{"compound": "CH3CCH on Si-terminated NiSi2(111)", "method": "r2SCAN+rVV10//rev-vdW-DF2", "remark": "the same calculation in rev-vdW-DF2 missed its lab check on binding energies", "harmonic-oscillator adsorption free energy at 10 Pa, 200 °C [eV]": -0.66, "harmonic-oscillator adsorption free energy at 10 Pa, 300 °C [eV]": -0.38, "harmonic-oscillator adsorption free energy at 10 Pa, 400 °C [eV]": -0.11}
{"compound": "freestanding (011)-oriented Hf0.5Zr0.5O2 thin film 8 cation layers thick, cut from the ferroelectric orthorhombic Pca2_1 phase", "system": "c as the polar axis, Hf and Zr alternating plane by plane, 2 O removed from each face of the 37 Å² slab cell with 2 F added for each one", "method": "r2SCAN+rVV10", "remark": "not checked against measurements", "average bond length d_avg of O coordinated to 3 metal atoms at the surface with positive polarization charge [angstrom]": 2.09, "average net atomic charge (Bader) of oxygen with 3 cation neighbors at the polarization's positive face [e]": -1.30}